Computed values

With DFT (LDA), we obtain for the ordered RbCsSe1.5S1.5 (010) surface [Cm, No. 8] (8.0 Å film) an electron affinity of 3.3 eV.

With MACE-MPA-0+D3(BJ) (machine-learned potential), we obtain for lead cadmium iodide (PbCdI4) [P2/m, No. 10] a shear modulus (Hill average) of 7.26 GPa, a Young's modulus (Hill average) of 18.52 GPa and a Poisson's ratio (Hill average) of 0.276.